Calculated properties

According to r2SCAN meta-GGA, a (101) slab of Ba2Rh3IrGe4 (#115) (outermost layer half a layer of Ba, subsurface 2 Rh) has a work function of 2.6 eV.